Calculated properties

formula; symmetry; functional; remark; result
dolomite-type SrMgC2O6; -; diffusion Monte Carlo on cohesion (with LDA's fixed nodes); -; DMC cohesive energy 5.84 eV per atom
V2SnO5; C2/c; r2SCAN+U+rVV10; -; theoretical bandgap energy 1.17 eV
MoNiN2; P63/mmc; r2SCAN; -; "density 8.05 g/cm³; signed distance to the hull of all other phases (positive above) 5 meV per atom; cohesive energy 5.29 eV per atom; total DOS at the Fermi energy 0.07 per eV per atom"
CoInTeO5; P21/m; r2SCAN+U+rVV10; -; "density 5.82 g/cm³; signed distance to the hull of all other phases (positive above) 95 meV per atom"
VSr2O4F; P-1; r2SCAN; -; total magnetic moment per atom 0.00 μB per atom
rock-salt MgSe; -; r2SCAN; -; zinc-blende relative energy ΔEZB -6 meV per atom
Cu9In5; P-6m2; r2SCAN; -; formation energy -0.01 eV per atom
B44C3; P1; r2SCAN; -; total magnetic moment per atom 0.00 μB per atom
Li6TiSi; P4/mbm; r2SCAN; -; theoretical bandgap energy 0.00 eV
Ta4TiSe5S3; P63mc; r2SCAN+rVV10; the magnetic order is undecided; total magnetic moment per atom 0.00 μB per atom
InMnHf2; P4/mmm; r2SCAN; -; bulk modulus 131 GPa
Bi2SbSe5; Pbam; a learned potential, on a structure that the potential relaxed and DFT didn't; -; "V_MLIP (MLIP-relaxed geometry, not DFT-relaxed) 29.62 A^3/atom; formation energy from a machine-learning potential on its own relaxed structure without DFT relaxation -0.239 eV per atom; energy relative to competing phases from a machine-learning potential, on a geometry optimized with the potential but not with DFT 49 meV per atom"